Simulation summary

## CaLaFeSbO₆ [P1]
r2SCAN+U results
net magnetic moment μ: 0.00 μB/atom

## Tb₂Co₂In [Cmmm]
r2SCAN results
remark: 4f moments left out
maximum magnetic moment on an individual atom: 1.53 μB
volume magnetization μ0M: 0.00 T
Fermi-level spin polarization magnitude: 0.00 %
ferromagnetic stabilization energy relative to the lowest competing magnetic order: -30 meV per magnetic atom